DFT results

According to r2SCAN on HSE06 geometries, the O_N–Fe_Ga center in wurtzite GaN (charge 0, spin 2, about Cs symmetry, nucleus: Ga with 4 N at 1.91 to 1.97 Å, 3.18 Å from the atom with the most spin, mean of 2 alike) (remark: the isotropic part lacks core polarization; in a test radical the isotropic part was over 25% off the all-electron value) has an A_iso(⁶⁹Ga) of 6.07 MHz and a b(⁶⁹Ga) (axial hf term, A∥ = a + 2b) of 0.66 MHz.